{"compound": "CaLaY2Ru", "space_group": "P4/mmm", "system": "neutral Ca vacancy, 30-atom cell, from the pure elements", "method": "PET-OMAD-S (machine-learned potential)", "ΔEf [eV]": 1.26}
{"compound": "Ca₂Pt₄ScSi₃", "space_group": "C222, #21", "system": "neutral Si vacancy (V(Si)) (5-fold site), 30-atom supercell, referenced to the pure elements", "method": "PET-OMat-S (machine-learned potential)", "ΔEf [eV]": 1.90}